{"formula": "orthorhombic SrCu10O6", "sg": "C222, no. 21", "xc": "r²SCAN+U", "net magnetic moment μ [μB/atom]": 0.0}
{"formula": "orthorhombic CoAl6", "sg": "Cmcm, no. 63", "xc": "r2SCAN meta-GGA", "net magnetic moment μ [μB/atom]": 0.0}
{"formula": "tetragonal MgZn4S5", "sg": "I-4, no. 82", "xc": "r2SCAN meta-GGA", "net magnetic moment μ [μB/atom]": 0.0}
{"formula": "rhombohedral PbSn2GeTe4", "sg": "R3m, no. 160", "xc": "r²SCAN+rVV10", "net magnetic moment μ [μB/atom]": 0.0}